Simulation summary

According to PET-OMat-S (machine-learned potential), tetragonal AgAl3P2Te2 [P-4m2, #115] has an atomic volume of 25.7 Å³ per atom.
At the r2SCAN level, Ag4C4N4TeS3 [Pm] shows an atomic volume of 21.6 Å³ per atom.
According to PET-OMat-S (machine-learned potential), rhombohedral In4Al2P3Sb2As [R3, #146] has an atomic volume of 27.9 Å³ per atom.
According to PET-OMat-S (machine-learned potential), monoclinic K3AgAu2As2 [C2/m, #12] has an atomic volume of 29.1 Å³ per atom.